PdTiZr in #129 was studied in HSE06 (remark: without LO-TO splitting), where its highest Γ-point phonon frequency equals 300 cm^-1.